[DFT-HSE06] zinc blende ZnSe, Ir_Zn: r_min(Ir–Se), charge state q = +2 = 2.38 angstrom, Ir displacement from the ideal lattice site, charge state +2 = 0.06 angstrom, r_min(Ir–Se), charge state q = +1 = 2.40 angstrom, Ir displacement from the ideal lattice site, charge state +1 = 0.01 angstrom, r_min(Ir–Se), charge state q = 0 = 2.47 angstrom, Ir displacement from the ideal lattice site, charge state 0 = 0.02 angstrom